Simulation summary

K2Hg3Sn2S8 (Aea2)
functional: DFT-PBEsol
theoretical minimum vertical gap between the valence and conduction bands: 1.88 eV